Simulation summary

At the DFT (PBE) level, cubic Fe2Ca3Si3O12 (space group No. 230) shows a single-crystal elastic constant C33 of 241 GPa, a single-crystal elastic constant C44 of 71.4 GPa and a single-crystal elastic constant C66 of 71.4 GPa. In experiments on it, the C44 is 85 GPa (andradite, garnet, single crystal, 298 K, 96 mol% andradite).